{"formula": "CdHgSSe(11-20)", "sg": "#160", "case": "film thickness 6.4 Å", "xc": "HSE03", "EA [eV]": 4.18}
{"formula": "Ga2O3 (gallium sesquioxide)", "case": "slab cut parallel to the (100) plane, ca. 12 Å thick", "xc": "DFT-PBEsol", "EA [eV]": 4.88}